Simulation summary

compound & space group & system & method & result & experiment \\
\hline
NbOBrI$_2$ & C2/m, #12 & (010) plane strained biaxially by +0.5% & MACE-MPA-0+D3(BJ) (machine-learned potential) & volume 29.9 Å³ per atom & - \\
V$_2$PbO$_6$ & P$\bar{3}$1m, #162 & - & PBEsol & volume 12.5 Å³ per atom & - \\
Ti2CrRuN4 & P-6m2 & - & PBEsol & density of states within about 0.2 eV of the Fermi level 0.641 states/eV per atom & - \\
MgHgGe2P4 & I-4 & - & HSE06 & formation energy -0.20 eV per atom & - \\
MnCoPd2Cu8 & I4mm & - & r2SCAN & net magnetic moment 0.51 μB per atom & - \\
Pd$_2$Rh$_2$SbAs & P4mm, #99 & - & MACE-MPA-0 (machine-learned potential) & volume 17.0 Å³ per atom & - \\
SiSe2 & Ibam & - & HSE06+BSE & binding energy of the lowest direct exciton 0.797 eV & - \\
SnPb$_5$Se$_6$ & P$\bar{3}$m1, #164 & - & HSE06 & lattice constant a 4.342 Å; lattice constant c 21.29 Å; density 7.780 g/cm³; mean distance to the nearest neighbour 3.065 Å; shortest distance from Sn to its first shell of neighbours 3.024 Å; longest distance from Sn to its first shell of neighbours 3.024 Å & - \\
Al5InSb2As4 & P3m1 & - & PBEsol & hole mass (harmonic mean over directions) 0.176 m_e; median energy of the optical transitions 3.777 eV & - \\
XeC2O4F2 & C2/m & -1.5% biaxial strain in the (100) plane & HSE12 & mean electron effective mass 2.25 electron masses & - \\
SnGe$_3$ & I$\bar{4}$2d, #122 & - & r2SCAN & lattice constant a 5.908 Å; lattice constant c 11.75 Å; density 5.450 g/cm³; mean distance to the nearest neighbour 2.514 Å & - \\
TiHfCa$_3$O$_7$ & I4mm, #107 & - & PBEsol & formation energy -3.23 eV per atom & - \\
PtMo$_3$B$_4$ & Pmmm, #47 & uniaxial [100] strain of +1.5% & r2SCAN & reflectance at 589 nm 60.06 %; refractive index at 589 nm 3.171; refractive index at 193 nm 2.110 & - \\
TiMoRu2 & P4/mmm & +1.6% biaxial strain in the (100) plane, other dimensions held & TPSS & mean Fermi velocity 4.214 10⁵ m/s & - \\
WHf$_3$Si$_2$C$_6$ & P3m1, #156 & - & r2SCAN & formation energy -0.08 eV per atom & - \\
NaCl & R3m, #160 & (11$\bar{2}$0) plane strained biaxially by -3% & PBEsol & computed smallest direct gap 4.719 eV & unstrained NaCl (NaCl type, Fm-3m): band gap 8.5 eV \\